Computed values

| Compound | Symmetry | Method | Result |
|---|---|---|---|
| AgRh2S4 | Fd-3m, #227 | r2SCAN meta-GGA | average Bader volume of Ag 21.1 Å^3; average Bader volume of Rh 14.1 Å^3; average Bader volume of S 19.8 Å^3 |
| Co3InSn5 | C2/m, #12 | r2SCAN meta-GGA | net magnetization 0.2 μB/atom |
| Fr3UF7 | Cm, #8 | r2SCAN+U | energy above the ground-state hull 8 meV atom⁻¹; theoretical density 6.24 g/cm3 |
| Mn2Pd5Pt5 | C2/m, #12 | r2SCAN meta-GGA | 3d-projected local density of states at the Fermi level per eV per manganese atom 0.21; 4d-projected local density of states at the Fermi level per eV per palladium atom 0.78; 5d-projected local density of states at the Fermi level per eV per platinum atom 0.92 |
| CsMgF3 (cesium magnesium fluoride) | Pm-3m, #221 | r2SCAN meta-GGA | ΔH_f -3.5 eV atom⁻¹ |
| RaZn2Si2O7 | Cmcm, #63 | r2SCAN meta-GGA | V/N 14 Å³/atom |
| Ba3Ag3Al | C2/m, #12 | r2SCAN meta-GGA | bulk resistivity times mean free path along the axis where the product is largest 52.1 ×10⁻¹⁶ Ω m² |
| CaPtSi2 | Cmcm, #63 | r2SCAN meta-GGA | imaginary part of the dielectric constant due to interband transitions at 3 eV 12; imaginary part of the dielectric constant due to interband transitions at 5 eV 9.8 |
| Ba3P4 | Fdd2 | r2SCAN+rVV10 | theoretical smallest direct gap 0.65 eV |
| Ca4CuAu3 | Pmm2, #25 | r2SCAN meta-GGA | Fermi-level DOS including spin-orbit effects 0.57 per eV per atom |
| C6H7NO3 | P21/m, #11 | r2SCAN+rVV10 | K/G 2.09; longitudinal speed of sound 4.04 km s⁻¹; shear-wave speed c_s 2.18 km s⁻¹; average acoustic velocity 2.44 km s⁻¹; Debye temperature T_D 350 K; minimum phonon thermal conductivity 1.1 W/m-K |
| Ta4PtC2 | Cmcm, #63 | r2SCAN meta-GGA | Fermi-level DOS including spin-orbit effects 0.35 per eV per atom; atomisation energy per atom including spin-orbit effects 7.88 eV atom⁻¹ |